* amorphous In-Ga-Zn-O (In:Ga:Zn = 1:1:2), O atom (bonded to 1 Ga and 3 Zn at 1.83 to 2.00 Å), quenched, defect-free, sample ID 3: r²SCAN with semicore states (remark: such values missed their lab check; a learned potential made the glass) quadrupole coupling C_Q of ¹⁷O 3.28 MHz
* gaseous ZnMe(NC4H8), name: methyl(pyrrolidino)zinc: binary-encounter-Bethe (BEB) theory on Hartree-Fock orbitals with an ωB97M-V threshold (remark: not checked against measurements) total electron-impact ionization cross section at 50 eV 16.8 Å², total electron-impact ionization cross section at 70 eV 18.0 Å², total electron-impact ionization cross section at 100 eV 17.7 Å², total electron-impact ionization cross section at 200 eV 14.4 Å², total electron-impact ionization cross section at 500 eV 8.81 Å², total electron-impact ionization cross section at 1000 eV 5.47 Å²
* transition state for diffusion of H into the Si-terminated C54-TiSi2(111) surface, axes a < b < c, the most weakly bound atom of an adsorbed layer of 10.3 H atoms/nm² (7 per cell), with the others left on the surface, between its most stable site up to 2.15 Å deep and that 2.15 to 4.3 Å deep: rev-vdW-DF2 (remark: the clean surface is partly reconstructed; the layer reconstructs the surface, and other reconstructions may be lower) height of H above the clean surface's top atoms -3.50 Å, distance from H to the nearest Si 1.70 Å, distance from H to the nearest Ti 1.78 Å, distance from H to the nearest other H of the layer 4.40 Å, Bader charge of H -0.62 e
* Pd adatom on a free-standing InSe monolayer containing a single top-layer Se vacancy: rev-vdW-DF2 on r²SCAN+rVV10 geometries (remark: not checked against measurements; a trap on the path costs more to leave; from below, a trap on the path costs more to leave) barrier to pass through the sheet from where it lands (from above) 1.38 eV, barrier to pass through the sheet from where it lands (from below) 0.14 eV
* 4H-SiC (P63mc), interstitial B, net spin 0 μB at charge +3 and 1 μB at charge +2, in a metastable form at charge +2: DD-r²SCAN (remark: from an extrapolated curve; such values missed their lab check) relaxation energy (charge +2, from the geometry of charge +3) 1.56 eV
* amorphous In-Ga-Zn oxide (In:Ga:Zn = 4:1:1), mean spectrum of 8 random O atoms, defect-free, quenched sample 2, 1 eV broadening, energy scale calibrated to ZnO's measured peak: r²SCAN with half a core hole (remark: such values missed their lab check; a learned potential made the glass) onset of the O K-edge absorption (where the cross-section reaches 0.25 Mb) 531.73 eV, centroid of the O K-edge absorption (over 528 to 548 eV) 538.68 eV, peak energy of the O K-edge absorption (1st of 2 peaks) 535.0 eV, peak energy of the O K-edge absorption (2nd of 2 peaks) 537.1 eV
* SiHOCH$_{3}$(ads) → CH$_{3}$O(ads) + SiH(ads) on NbSi$_{2}$(10-12) with Si termination: harmonic transition-state theory on RPBE//rev-vdW-DF2 (remark: the surface itself rearranges) log10 of the forward rate constant in s⁻¹ (200 °C) 9.3, log10 of the forward rate constant in s⁻¹ (300 °C) 9.9, log10 of the forward rate constant in s⁻¹ (400 °C) 10.2
* O vacancy near the interface of amorphous SiO$_{2}$ on monolayer MoS$_{2}$, 2.5 Å into the amorphous SiO2 from interface 1, total charge 0, reaction: Si-Si + H2O → Si-OH + H-Si: r²SCAN+rVV10 (remark: one path at one site in one model; not checked against measurements) energy of the transition state relative to the neutral site alone and H2O in the gas 0.44 eV, energy of the final state relative to the neutral site alone and H2O in the gas -2.92 eV
* junction in which an hcp titanium (0001) film of 2 atomic planes joins two bcc tungsten (110) surfaces, stacking listed from the bottom, 15:14:15 coincidence supercell, up to 1.3% strain, close-packed rows aligned: r²SCAN + Landauer transport (remark: this method missed its lab check on sharp joins of pure metals; an idealized interface; a layer is distorted or partly rebuilt) specific resistance of one spin channel alone (spin up) 4.38 fΩ m², specific resistance of one spin channel alone (spin down) 4.38 fΩ m²
* ZrO$_{2}$(-111) (monoclinic, hydroxylated, bridging OH at 4.5 nm⁻²), surface Zr atom (bonded to 6 O; 1.4 Å below the adsorbate-free surface's top heavy atom) beside the adsorbed product of the step O-H* + O-Hf(C5H5)(NMe2)2* → (O)2Hf(C5H5)(NMe2)* + HNMe2 (earlier: HfCp(NMe2)3 binds at O-H and loses NMe2 as HNMe2), surface coverage 0.75 nm⁻²: r²SCAN on r²SCAN+rVV10 geometries (remark: the product may have lower forms) Bader charge of Zr (ground state) 2.64 e, Bader charge of Zr (with the core hole, counting its charge) 2.68 e
* subsurface interstitial H under the Ni/Si-terminated NiSi(010) surface, axes b < a < c, 1.7 H atoms/nm², most stable site up to 2.15 Å deep: rev-vdW-DF2 vibrational frequency of H in the fixed host (lowest of three modes) 779 cm⁻¹, vibrational frequency of H in the fixed host (middle of three modes) 1170 cm⁻¹, vibrational frequency of H in the fixed host (highest of three modes) 1488 cm⁻¹
* amorphous Si3N4, one Ne atom, at one cell's bottleneck, in a ring of 6 Si and 6 N atoms, centred 1.69 Å from the nearest atom of the undisturbed glass, closest contact Ne to N 2.15 Å: rev-vdW-DF2 on r²SCAN+rVV10 geometries (remark: not checked against measurements; a learned potential made the glass; bonds of the glass change; the top is approximate, as no saddle converged) barrier to permeation (highest point of the easiest path through the glass, relative to the free gas) 4.70 eV, barrier to diffusion (highest point of the easiest path through the glass, relative to the lowest site) 4.40 eV
* α-quartz silica, O-site Br (BrO), total magnetic moment 1 μB for q = 0 and 0 μB for q = -1: r2SCAN meta-GGA (remark: such energies were too low in their lab check) vertical photoionization energy (electron release from charge -1) 4.21 eV, vertical emission energy if radiative (hole capture at charge -1) 2.40 eV
* Ge (germanium), interstitial C atom ($\mathrm{C_{i}}$), at the measured lattice, charge 0, Cs symmetry, local vibrational mode: the 2nd highest of 3: r2SCAN meta-GGA (remark: the ground state's spin is unsure) isotope shift of the harmonic wavenumber (¹³C in place of ¹²C at the defect's C) -26.5 cm-1
* Ta (tantalum) (Im-3m), under [100] uniaxial compressive stress: RPBE true compressive stress (at 7% compressive strain) 6.59 GPa, true compressive stress (at 8% compressive strain) 7.39 GPa, true compressive stress (at 10% compressive strain) 10.4 GPa
* Me2AlCl on bare Ag(111), molecular adsorption, coverage 0.87 nm⁻²: r²SCAN+rVV10 shortest bond from adsorbate Al to surface Ag 2.86 Å, shortest bond from adsorbate Cl to surface Ag 2.70 Å, largest change in Al-Cl bond length on adsorption 0.104 Å, largest change in Al-C bond length on adsorption 0.032 Å
* the gas-phase dissociative electron attachment e⁻ + RuCpEt → RuEt + Cp⁻: B2GP-PLYP-D3(BJ)//ωB97X-D3(BJ) (remark: not checked against measurements; a species has a lower, rearranged form) thermochemical threshold energy at 0 K 2.70 eV
* B-tantalum pentoxide, interstitial P atom ($\mathrm{P_{i}}$): DD-RSH-CAM (remark: this charge state isn't settled) distance from the P atom to its nearest neighbour, O (charge +5) 1.53 Å, distance from the P atom to its nearest neighbour, O (charge +3) 1.52 Å, distance from the P atom to its nearest neighbour, O (charge -1) 1.85 Å, distance from the P atom to its nearest neighbour, O (charge -3) 2.40 Å
* the aqueous conversion of [Sn(H3SiO4)(OH)3(H2O)2] (distorted octahedral, singlet, ligand bound by 1 O, protonated at O ×3) to [Sn(H3SiO4)(OH)3(H2O)] (trigonal bipyramidal, singlet, ligand bound by 1 O, protonated at O ×3), balanced by liquid water; ligand, in any protonation state: silicate: PBE0-D3(BJ)/SMD//B3LYP-D4 with no outer waters (remark: not checked against measurements) standard Gibbs energy change at 25 °C 5.5 kJ/mol
* hydroxylated (-111) surface of monoclinic HfO$_{2}$, bearing 2.3 terminal and 2.3 bridging OH groups per square nanometre, reaction O-H* + Ti(OiPr)4 → O-Ti(OiPr)3* + iPrOH (first ligand exchange), surface cell area 1.31 nm²: ωB97M-V//r²SCAN+rVV10 (remark: not checked against measurements; includes a rearrangement after desorption) desorption energy of the gaseous product -0.27 eV
* Ta(N(CH3)2)2(NH3) adsorbed on N-terminated ε-TaN(10-11): rev-vdW-DF2 longest Ta-N bond length within the adsorbate 2.25 Å, longest C-N bond length within the adsorbate 1.48 Å
* bare Pt(111), one impact of a neutral 6.8 eV Xe atom, incident at 45° from the normal, on a line that passes 1.17 Å from Pt at the top and 1.94 Å from Pt at the top, slab at 0 K, at the moment of the greatest force on the projectile: PBEsol on r²SCAN geometries (remark: not checked against measurements; one trajectory, not a mean) potential energy (relative to the slab at rest and the projectile far away) 2.48 eV
* the reaction cyclo[C(CH2CH3)CH2CH2CHCHCH]* → cyclo[C(CH2CH3)CH2CHCHCHCH]* + H* on Mo(110): rev-vdW-DF2 (remark: not checked against measurements) reaction energy (each species adsorbed separately) -0.54 eV
* Pd_i in amorphous Ti$_{42}$C$_{17}$N$_{41}$, optimized from starting points in the largest free-volume pockets, avg. over sites: PBEsol on r²SCAN geometries (remark: the same calculation in r2SCAN missed its lab check; a learned potential made the glass; other atoms move most in some hops; some hops end in hardly any well; single hops understate the barrier to diffusion) barrier of the easiest single hop 0.99 eV, solution energy at the easiest hop's saddle (against bulk Pd) 1.12 eV
* CoSi$_{2}$(111) (bare, Si-Co-Si termination), surface Co atom (bonded to 7 Si, and to Si of the adsorbate; 0.6 Å below the adsorbate-free surface's top heavy atom) beside intact adsorbed SiH2, surface coverage 0.91 nm⁻²: r²SCAN ΔSCF on r²SCAN+rVV10 geometries (remark: its lab check passed, but had no case like this) core-level Co 2p3/2 binding-energy shift (relative to the substrate's own line) -0.11 eV, initial-state part of the Co 2p3/2 shift (relative to the substrate's own line) 0.00 eV, final-state (screening) part of the Co 2p3/2 shift (relative to the substrate's own line) -0.11 eV
* alpha-Al2O3 (R-3c), Cu on Al's site, charge -1, spin 1/2, about C1 symmetry, nucleus: O with 3 Al at 1.80 to 1.92 Å and 1 Cu at 2.16 Å, 2.16 Å from the atom with the most spin: HSE06 hybrid DFT principal ¹⁷O hyperfine value (smallest in size) -3.43 MHz, principal ¹⁷O hyperfine value (middle in size) -3.54 MHz, principal ¹⁷O hyperfine value (largest in size) -14.5 MHz, core-polarization part of the isotropic ¹⁷O hyperfine coupling 2.32 MHz
* amorphous In-Ga-Zn-O (In:Ga:Zn = 2:1:1), random O atom, non-defective: LAK with a full core hole on r²SCAN geometries (remark: such values missed their lab check; a learned potential made the glass) centroid of the O K-edge absorption (over 528 to 548 eV, with 1 eV broadening, calibrated to ZnO's measured peak, highest of 32 sites) 539.08 eV, scatter (1σ) of the centroid of the O K-edge absorption (over 32 sites) 0.27 eV, centroid of the O K-edge absorption (over 528 to 548 eV, with 1 eV broadening, calibrated to ZnO's measured peak, mean over the 4 sites where it's bonded to 2 In and 1 Ga) 538.79 eV, centroid of the O K-edge absorption (over 528 to 548 eV, with 1 eV broadening, calibrated to ZnO's measured peak, mean over the 4 sites where it's bonded to 2 In, 1 Ga and 1 Zn) 538.60 eV, centroid of the O K-edge absorption (over 528 to 548 eV, with 1 eV broadening, calibrated to ZnO's measured peak, mean over the 4 sites where it's bonded to 3 In) 538.13 eV, centroid of the O K-edge absorption (over 528 to 548 eV, with 1 eV broadening, calibrated to ZnO's measured peak, mean over the 5 sites where it's bonded to 3 In and 1 Zn) 538.23 eV
* LaF3(0001), reaction La* + DME(g) → La(DME)* (DME = 1,2-dimethoxyethane) at a top La atom (originally bonded to 9 F), 1.33 nm² cell: ωB97M-V//r²SCAN+rVV10 (remark: not checked against measurements) reaction energy of the ligand's uptake -1.28 eV
* a shorted capacitor of polar (Pca21) HfO2 (001) between RuAl(110) electrodes, 8 cation planes thick, CsCl-type RuAl strained to fit the film, abrupt single-domain model, polarization counted from cubic fluorite, at the interface that the polarization points away from: r²SCAN+rVV10 (remark: not checked against measurements) areal density of contacts from the film's Hf to the electrode's Ru 11.5 per nm², shortest length of contacts from the film's Hf to the electrode's Ru 2.67 Å, mean length of contacts from the film's Hf to the electrode's Ru 3.24 Å, areal density of contacts from the film's Hf to the electrode's Al 7.6 per nm², shortest length of contacts from the film's Hf to the electrode's Al 2.89 Å, mean length of contacts from the film's Hf to the electrode's Al 3.17 Å
* InGaZnO$_{4}$ (amorphous, quench rate = 270 K/ps), O atom (neighbours Ga at 1.78 Å (which has 4 O), Zn at 1.93 Å (4 O), In at 2.21 Å (5 O); 4.03 Å from the defect) at an O vacancy holding one H (charge 0; as H on metal; the missing O was bonded to 1 In, 1 Ga and 2 Zn; nearest metals Ga at 1.8 Å, Zn at 2.1 Å, In at 2.4 Å, Zn at 2.6 Å and Ga at 2.6 Å): HSE06 on r²SCAN geometries (remark: a learned potential made the glass; this form is never the stable one in HSE06) net s spin on the atom (in its PAW sphere) 0.003 electrons, net p spin on the atom (in its PAW sphere) 0.053 electrons
* gas-phase dissociative electron attachment e⁻ + RhCp(CO)(PH3) → RhCp(PH3)⁻ + CO: B2GP-PLYP-D3(BJ)//ωB97X-D3(BJ) (remark: not checked against measurements) thermochemical threshold energy at 0 K 1.68 eV
* *CH$_{3}$O → *CH$_{3}$ + *O on Mo$_{3}$Si(110) (Si-terminated): rev-vdW-DF2 (remark: this method missed its lab check) activation barrier from the adsorbed reactant 1.60 eV